{"formula": "m-hafnium oxide", "case": "Mg-Cu pair (Mg(Hf)–Cu(i)), charge 0, spin 1/2, about C1 symmetry, nucleus: O with 1 Cu at 1.93 Å and 3 Hf at 2.12 to 2.19 Å, 1.93 Å from the atom with the most spin", "xc": "DD-PBE0 on HSE06 geometries", "isotropic ¹⁷O hyperfine constant A_iso [MHz]": -29.8, "A_dip(¹⁷O) (A∥ = A_iso + 2A_dip) [MHz]": -14.9, "¹⁷O NQCC [MHz]": -2.71, "atomic spin population (Voronoi partitioning) [electrons]": 0.080}
{"formula": "monoclinic ZrO2", "sg": "P21/c", "case": "Pt on Zr's site, charge -3, spin 1/2, about C1 symmetry, nucleus: O with 3 Zr at 2.03 to 2.25 Å, 5.02 Å from the atom with the most spin", "xc": "PBEsol on HSE06 geometries", "remark": "this charge is never the stable one", "isotropic ¹⁷O hyperfine constant A_iso [MHz]": -2.27, "A_dip(¹⁷O) (A∥ = A_iso + 2A_dip) [MHz]": -1.16, "¹⁷O NQCC [MHz]": -0.61, "atomic spin population (Voronoi partitioning) [electrons]": 0.009}
{"formula": "theta-alumina", "case": "F-N pair (F(O)–N(O)), charge -1, spin 1/2, on the O site with 3 Al at a mean 1.83 Å and the O site with 4 Al at a mean 1.93 Å, about C1 symmetry, nucleus: O with 4 Al at 1.80 to 1.98 Å, 1.8 Å from the atom with the most spin", "xc": "r²SCAN on HSE06 geometries", "remark": "this charge is never the stable one; in a test radical the isotropic part was over 25% off the all-electron value", "isotropic ¹⁷O hyperfine constant A_iso [MHz]": -74.3, "A_dip(¹⁷O) (A∥ = A_iso + 2A_dip) [MHz]": -4.74}